When glassy Si0.82B0.18O0.244N1.111 is calculated with r²SCAN+rVV10 (remark: a learned potential made the glass), the harmonic heat capacity at 100 K is 0.163 J g⁻¹ K⁻¹, the harmonic heat capacity at 150 K is 0.315 J g⁻¹ K⁻¹, the harmonic heat capacity at 200 K is 0.460 J g⁻¹ K⁻¹, the harmonic heat capacity at 250 K is 0.590 J g⁻¹ K⁻¹, the harmonic heat capacity at 300 K is 0.703 J g⁻¹ K⁻¹ and the harmonic heat capacity at 400 K is 0.876 J g⁻¹ K⁻¹. We ran r²SCAN+rVV10 on amorphous Hf64La36 oxide (remark: a learned potential made the glass; this method failed its lab check; its conductivities tend to be low) and found that its kAF (T = 100 K) is 0.412 W/m-K, its kAF (T = 150 K) is 0.556 W/m-K, its kAF (T = 200 K) is 0.660 W/m-K, its kAF (T = 250 K) is 0.733 W/m-K, its kAF (T = 400 K) is 0.845 W/m-K and its kAF (T = 500 K) is 0.878 W/m-K.